Simulation summary

| formula | symmetry | case | theory | result | expt. |
|---|---|---|---|---|---|
| MgCdBe4Te6 | P3m1 | - | DFT-PBEsol | lowest optical phonon at the zone centre (negative if imaginary) 23.58 cm⁻¹ | - |
| MoAs2 | #12 | ε_biax = -0.8% in the (001) plane | DFT (r2SCAN) | lowest optical phonon at the zone centre (negative if imaginary) 142.8 cm⁻¹ | - |
| Pt2WSSe5 | #156 | - | rVV10 | lowest optical phonon at the zone centre (negative if imaginary) 21.89 cm⁻¹ | - |
| ordered Ca2Se0.5S2.5 | #8 | at the lattice parameters of Ba4SeS5 | DFT-PBEsol | lowest optical phonon at the zone centre (negative if imaginary) -51.91 cm⁻¹; long-wavelength refractive index (mean over directions) 2.580 | - |
| Al3WHf2 | #166 | under uniaxial strain of +1.5% in the [0001] direction | DFT-PBEsol | lowest optical phonon at the zone centre (negative if imaginary) 98.60 cm⁻¹ | - |
| Pb3SnF4Br4 | #8 | under uniaxial strain of +1.6% in the [010] direction | rVV10 | lowest optical phonon at the zone centre (negative if imaginary) 32.90 cm⁻¹ | - |
| fluorite-type Ga2Pt | #225 | under uniaxial strain of +1% in the [001] direction | SevenNet-0 (machine-learned potential) | lowest optical phonon at the zone centre (negative if imaginary) 131.9 cm⁻¹ | - |
| Ru2CuPtO8 | Immm | - | PET-OMat-S (machine-learned potential) | lowest optical phonon at the zone centre (negative if imaginary) 128.8 cm⁻¹ | - |
| CoAuTa | #194 | - | optB88-vdW | lowest optical phonon at the zone centre (negative if imaginary) -60.29 cm⁻¹ | - |
| Al2Ga2ScN5 | #160 | ε_biax = +0.5% in the (0001) plane | HSE12 | lowest optical phonon at the zone centre (negative if imaginary) 70.02 cm⁻¹ | - |
| AuTa | #129 | under uniaxial strain of -2.4% in the [100] direction | EAM (force field) | lowest optical phonon at the zone centre (negative if imaginary) 43.50 cm⁻¹ | - |
| NiScGe | #186 | - | PET-OMat-S (machine-learned potential) | lowest optical phonon at the zone centre (negative if imaginary) 86.57 cm⁻¹ | - |
| Ga5P2AsSb2 | R3m | - | DFT (r2SCAN) | lowest optical phonon at the zone centre (negative if imaginary) 39.82 cm⁻¹ | - |
| NaInP2Se3S3 | P1 | - | HSE06+D3 | lowest optical phonon at the zone centre (negative if imaginary) 38.05 cm⁻¹ | - |
| Pt3Ti2 | #139 | - | DFT (r2SCAN) | lowest optical phonon at the zone centre (negative if imaginary) 61.59 cm⁻¹ | - |
| 2H-NiBaO3 | - | ε = -3% along [0001], all other strain components zero | HISS+SOC | lowest optical phonon at the zone centre (negative if imaginary) 58.46 cm⁻¹ | - |
| Mg2GeO4 | #36 | at the lattice parameters of Mg2SiO4 | DFT (r2SCAN) | lowest optical phonon at the zone centre (negative if imaginary) 84.04 cm⁻¹; mean electronic relative permittivity 3.311; long-wavelength refractive index (mean over directions) 1.819 | unstrained Mg2GeO4 (spinel, Fd-3m): refractive index = 1.768 (at 589 nm) |
| SrYSi4 | I-4m2 | on the lattice of SrYAl4 | PET-OMat-S (machine-learned potential) | lowest optical phonon at the zone centre (negative if imaginary) 58.91 cm⁻¹ | - |
| SrCaRh4Sn4 | Cmmm | +3% uniaxial strain along [001], other dimensions held | DFT (r2SCAN) | lowest optical phonon at the zone centre (negative if imaginary) 56.05 cm⁻¹ | - |
| BiCa2LiO | #123 | - | MACE-MPA-0 (machine-learned potential) | lowest optical phonon at the zone centre (negative if imaginary) 97.24 cm⁻¹ | - |
| AlGaIn4P6 | #156 | - | GFN1-xTB (tight binding) | lowest optical phonon at the zone centre (negative if imaginary) 32.51 cm⁻¹ | - |
| Sn2Rh | #225 | ε_biax = +2% in the (001) plane | hybrid DFT (HSE06) | lowest optical phonon at the zone centre (negative if imaginary) 129.4 cm⁻¹ | - |
| LaRuIrB2 | I-4m2 | - | HSE12s | lowest optical phonon at the zone centre (negative if imaginary) 92.40 cm⁻¹ | - |
| Al4PAs2Sb | #111 | - | DFT-PBEsol | lowest optical phonon at the zone centre (negative if imaginary) 79.65 cm⁻¹; mean lattice thermal conductivity at 300 K 33.59 W/(m K); lattice thermal conductivity across the c axis at 300 K 33.01 W/(m K); lattice thermal conductivity along the c axis at 300 K 34.74 W/(m K); mean lattice thermal conductivity at 300 K with a single isotope of each element 34.15 W/(m K) | - |
| TaTiW2 | P2/m | - | SevenNet-0 (machine-learned potential) | lowest optical phonon at the zone centre (negative if imaginary) 62.45 cm⁻¹ | - |
| CuNi5 | #123 | at the lattice parameters of Ni5Ag | PET-OMat-S (machine-learned potential) | lowest optical phonon at the zone centre (negative if imaginary) 92.31 cm⁻¹ | - |
| Pt3B2 | #167 | - | DFT-PBEsol | lowest optical phonon at the zone centre (negative if imaginary) 84.41 cm⁻¹; resistivity from phonons at 300 K (in the basal plane) 11.56 μΩ cm; resistivity from phonons at 300 K (along c) 7.568 μΩ cm; electron-phonon coupling constant λ 0.233; electrons' mean free path at 300 K 19.42 nm | - |
| Sr2CP2BrI | #8 | - | DFT (r2SCAN) | lowest optical phonon at the zone centre (negative if imaginary) 39.77 cm⁻¹; mean electronic relative permittivity 4.492; long-wavelength refractive index (mean over directions) 2.119 | - |
| Zn2Ag2TeO6 | #12 | - | MACE-MPA-0+D3(BJ) (machine-learned potential) | lowest optical phonon at the zone centre (negative if imaginary) 40.81 cm⁻¹ | - |
| GaIn3TeS3 | #6 | ε_biax = +1.5% in the (001) plane | r2SCAN+D3(BJ) | lowest optical phonon at the zone centre (negative if imaginary) 41.93 cm⁻¹; mean electronic relative permittivity 9.641; long-wavelength refractive index (mean over directions) 3.105 | - |
| CdLaMg2P3 | #194 | - | hybrid DFT (HSE06) | lowest optical phonon at the zone centre (negative if imaginary) 15.66 cm⁻¹ | - |
| Al4InN2As3 | #119 | - | DFT (r2SCAN) | lowest optical phonon at the zone centre (negative if imaginary) 49.91 cm⁻¹ | - |